We ran r2SCAN+D3(BJ)-ATM on Ag5CdY3Sr6 [Cmmm] (pair in the close arrangement) (remark: doubtful: it includes the strain energy of another functional's geometry) and found that its energy of the pair relative to the two isolated defects is -0.024 eV. When In substituting for Si in langasite-type Sr3Fe3Si2NbO14 (1/6 substitution) is calculated with GGA-PBEsol (remark: not the ground state), the total spin moment per cell is 44 μB and the highest spin magnetic moment among all atomic sites is 3.657 μB. We ran r²SCAN on Lu4Te3O4 [C2/m] and found that its density is 8.767 g/cm³, its average distance from each atom to its closest neighbor is 2.376 Å, its a is 5.833 Å, its unit-cell edge length b is 12.93 Å, its lattice constant c is 5.831 Å and its interaxial angle β in the conventional cell is 98.93 deg. When CdMg5SSe5 [P31m] is calculated with GGA-PBEsol, the single-crystal elastic constant C33 is 73.34 GPa, the single-crystal elastic constant C44 is 13.81 GPa, the highest Γ-point phonon frequency of the simulation cell is 323.8 cm-1, the mixing energy relative to Cd6SSe5 and Mg6SSe5 in the P31m structure is 3.349 meV per atom, the VRH Poisson's ratio is 0.364 and the longitudinal wave velocity of the polycrystalline aggregate is 4.448 km s⁻¹. When Nb8Mo [I4/mmm] is calculated with GGA-PBEsol, the density of states N(E) averaged over approximately E_F ± 0.2 eV is 1.307 states/eV per atom, the shear modulus (VRH average) is 24.46 GPa, the modulus of elasticity (Hill average) is 70.36 GPa, the single-crystal elastic constant C11 is 273.8 GPa, the single-crystal elastic constant C12 is 143.5 GPa and the single-crystal elastic constant C13 is 150.2 GPa. When S substituting for Br (next to 1 Mn) in Rb2MnBr4 [I4/mmm] (1 in 16) is calculated with r2SCAN+rVV10, the total spin moment per cell is 1 μB and the highest spin magnetic moment among all atomic sites is 4.519 μB. We ran HSE on Ag7Al3 [Pmm2] (remark: doubtful) and found that its density of states N(E) averaged over approximately E_F ± 0.2 eV is 0.237 states/eV per atom. We ran r²SCAN on IrTa(110) surface [P4/mmm] (film thickness 4.0 Å) and found that its average distance from each atom to its closest neighbor is 2.693 Å, its separation of the film's two opposite outermost atomic planes is 1.958 Å and its shortest nearest-neighbor distance is 2.693 Å. When Pb substituting for Bi in ordered BiSbSe0.5Te2.5 [C2/m] (1/6 substitution) is calculated with r2SCAN+D3(BJ), the a is 7.423 Å, the unit-cell edge length b is 4.286 Å, the lattice constant c is 20.59 Å, the average distance from the dopant site to its 6 nearest neighbors is 3.119 Å and the relative variation of the volume per atom is -1.170 %. When Cu8Fe(100) surface [I4/mmm] (film thickness 7.6 Å) is calculated with HSE (remark: not the ground state), the WF is 4.4 eV. When Pt substituting for Au in Au2Ni [I4/mmm] (1/18 substitution) is calculated with N12 (remark: doubtful: it includes the strain energy of another functional's geometry), the ΔE_sub is 0.1 eV. When Sn2PdPt3La2 [P3m1] is calculated with MACE-MPA-0 (machine-learned potential), the formation energy per atom is -1.0 eV per atom. We ran WC on B2 AlRh and found that its density of states N(E) averaged over approximately E_F ± 0.4 eV is 0.341 states/eV per atom. We ran GGA-PBEsol on a neutral vacant O site (site 1 of 5) in VNi2PO7 [Cm] (33-atom host supercell, chemical potentials taken from the elemental phases) and found that its formation enthalpy is 3.1 eV. When the (110) surface of Ta3WMo [C2/m] (8.6 Å film) is calculated with BEEF-vdW, the density of states N(E) averaged over approximately E_F ± 0.2 eV is 0.866 states/eV per atom. When H substituting for O in anti-CdI2-type Ti2O (1/9 substitution) is calculated with MACE-MPA-0 (machine-learned potential), the ΔE_sub is 4.6 eV. When AgNa3Fr4S4 [C2/m] is calculated with r²SCAN, the average distance from Ag to its 2 nearest neighbors is 2.369 Å and the average distance from Na to its 2 nearest neighbors is 2.617 Å. When MgBeGe2P4 [C2] is calculated with DFT-LDA, the average volume per atom is 19 Å^3/atom. We ran rVV10 on a two-dimensional structure of P2S3 [Pmn21] (thickness of 2 layers) and found that its VBM depth below vacuum is 6.1 eV. When GaNi2Hf2 [P4/mbm] is calculated with GGA-PBEsol, the lowest optical phonon frequency at Γ (imaginary shown as negative) is 76.35 cm-1. When a film with its surfaces parallel to the (100) planes of Al2VTi (~8 Å thick ({110} of the parent tetragonal lattice), outermost Al replaced by Tl) is calculated with GGA-PBEsol (remark: doubtful), the spin polarization around the Fermi energy is -13.86 % and the highest spin magnetic moment among all atomic sites is 0.356 μB. When Hg3BeS4 [P-43m] is calculated with r²SCAN, the incompressibility is 67 GPa. When the (11-20) surface of Ti4BiN2S [P-6m2] (6.4 Å film) is calculated with BEEF-vdW, the density of states N(E) averaged over approximately E_F ± 0.2 eV is 0.698 states/eV per atom. We ran r²SCAN on N substituting for O in AuScBa2O6 [Fm-3m] (1/24 substitution) and found that its a is 8.202 Å, its average distance from the dopant site to its 2 nearest neighbors is 2.081 Å and its relative variation of the volume per atom is 0.488 %.